Calculated properties

crystal, symmetry, case, functional, remark, result
In4Ga3AlN8, Cmm2, "Si-for-In substitution (site 3 of 3), substituted fraction x = 1/8", PET-MAD-S 1.6 (machine-learned potential), -, substitutional energy -2.47 eV
cobalt chromate(110), Cmcm, slab thickness = 8.9 Å, DFT-PBEsol, -, average DOS within approximately ±0.2 eV of the Fermi level 0.616 states/eV per atom; spin polarization P close to the Fermi level -29.71 %; highest spin magnetic moment among all atomic sites 0.899 μB
Ba3Y4O9, R3, "Er substituting for Y (site 2 of 4), 1 in 8", DFT-HSE06, -, theoretical energy separation between the highest filled and lowest empty states 4.934 eV; cell spin magnetic moment 3 μB; highest spin magnetic moment among all atomic sites 2.963 μB
GaSn2Sb(110), I-42d, slab thickness = 11.2 Å, DFT-r2SCAN, -, average DOS within approximately ±0.2 eV of the Fermi level 0.126 states/eV per atom
LaHI2, Cmcm, -, DFT (LDA), -, hole conductivity effective mass (directional harmonic mean) 1.665 m_0
MgHfZn2, Fm-3m, "Cd-for-Mg substitution, substituted fraction x = 1/8", DFT-HSE06, -, average DOS within approximately ±0.4 eV of the Fermi level 0.268 states/eV per atom
Y8GaSb3Te4, R-3m, "Sn-for-Sb substitution, substituted fraction x = 1/6", DFT-r2SCAN, -, lattice parameter along the a axis 8.725 angstrom; cell length c 21.47 angstrom; mean dopant-site bond length (CN = 6) 3.022 angstrom; volumetric strain based on volume per atom 0.279 %
Y2Sc2In3N7, C2/m, "neutral vacancy on the Y sublattice, 42-atom supercell", DFT-PBEsol, "doubtful: the moment doesn't fit the electron count, so bands are partly filled on this k-mesh", cell spin magnetic moment 1.747 μB; highest spin magnetic moment among all atomic sites 0.245 μB
Pd8ON15, P1, far pair, DFT-PBEsol, doubtful, pair binding energy (negative = bound) -0.015 eV
Sc2InN3, Cmcm, "(001) surface, 4.5 Å film", DFT-HSE06, -, theoretical band gap 2.48 eV
CoNiSi2(100), P2_1, slab thickness = 4.4 Å, DFT (LDA), -, theoretical band gap 0.00 eV
ordered Cd0.6Zn0.4Se, Cm, -, DFT-r2SCAN, -, formation energy from the elements -0.78 eV per atom
Pd2PtGe2(100), Cmc2_1, slab thickness = 7.6 Å, HSEsol, doubtful: it includes the strain energy of another functional's geometry, surface formation energy 1.38 J m⁻²
GaAl3N2As2, P3m1, "Si substituting for As (next to 4 Al), 1 in 8", DFT-r2SCAN, -, average DOS within approximately ±0.4 eV of the Fermi level 0.119 states/eV per atom
Al2SSe2(100), Imm2, slab thickness = 11.4 Å, DFT-PBEsol, -, CBM depth below vacuum 4.15 eV
NaNbS6, Cc, -, DFT-HSE06, -, theoretical largest gap near EF 2.566 eV; theoretical energy separation between the highest filled and lowest empty states 2.566 eV
MgNi2Si2(100), I4/mmm, slab thickness = 9.5 Å, DFT-r2SCAN, -, WF 4.61 eV
Co2CuAl3, P4/mmm, -, MACE-MPA-0 (machine-learned potential), -, second-order elastic constant C44 112.5 GPa; polycrystalline Poisson's ratio ν (Hill average) 0.290; vL (polycrystal) 6.757 km/s; isotropic aggregate VS 3.675 km/s; Debye temperature derived from elastic moduli 532.7 K
Au8In2Ge, Immm, -, DFT-r2SCAN, -, average DOS within approximately ±0.4 eV of the Fermi level 0.310 states/eV per atom
Zn3SSe2(100), I-4m2, slab thickness = 7.8 Å, Stillinger-Weber (force field), -, surface formation energy 1.01 J m⁻²
Mn2ZnC(11-20), R-3m, slab thickness = 4.2 Å, DFT-PBEsol, -, net spin moment 1.21 Bohr magnetons per atom
Ta4RuRh3Ga2Al2, Imm2, -, DFT-PBEsol, doubtful: it relaxed to a cell whose proportions differ from the given one's by over 8%, volume 14.9 A^3/atom
SrLaScSnO6, R3, -, HLE16, -, hole conductivity effective mass (directional harmonic mean) 2.518 m_0
Y4AlCl5, P-1, -, DFT-PBEsol, -, average DOS within approximately ±0.4 eV of the Fermi level 0.372 states/eV per atom